First-principles data

crystal & space group & method & volume [Å³/atom] \\
\hline
AlNi$_{2}$NaSe$_{4}$ & I-42m & PET-OMat-S (machine-learned potential) & 21.6 \\